Simulation summary

SrAgVTe3 (P21/m), (001) surface, 9.4 Å film
functional: HSE06 hybrid DFT
ionization energy: 5.22 eV

Mg3Zn2In, (110) slab, thickness ≈ 9 Å, indices referred to the ordered cell, Li substituted for the outermost Mg
functional: HSE06 hybrid DFT
work function: 3.66 eV

ZrTiTa2Si8 (Pmm2), Ti-site Pb, 1 of 4 replaced
functional: r2SCAN meta-GGA
density of states within about 0.4 eV of the Fermi level: 0.351 states/eV per atom

rhombohedral vanadium trioxide(10-11) slab, thickness t = 4.0 Å
functional: HISS
remark: doubtful
electron affinity: 4.00 eV